gaseous RuBr2⁺, quartet, cation of: ruthenium dibromide by PBE0-D3(BJ)//ωB97X-D3(BJ) (remark: a ground state's spin is unsure) => electronic energy of the sextet relative to the quartet 0.00 eV
gaseous Fe(C4H6)⁻, quartet, anion of: (butadiene)iron by ωB97M-V//ωB97X-D3(BJ) (remark: a ground state's spin is unsure; spin-contaminated) => electronic energy of the sextet relative to the quartet 0.17 eV
gaseous OsCl, name: osmium monochloride by ωB97M-V//ωB97X-D3(BJ) => electronic energy of the sextet relative to the quartet 0.28 eV
gaseous MnMe(CO)⁻, quartet, anion of: carbonyl(methyl)manganese by ωB97M-V//ωB97X-D3(BJ) (remark: spin-contaminated) => electronic energy of the sextet relative to the quartet 0.50 eV
gaseous MoCl2(NCMe)2⁻, quartet, anion of: bis(acetonitrile)dichloromolybdenum by B2GP-PLYP-D3(BJ)//ωB97X-D3(BJ) (remark: a ground state's spin is unsure; the ion is at best metastable) => electronic energy of the sextet relative to the quartet 0.41 eV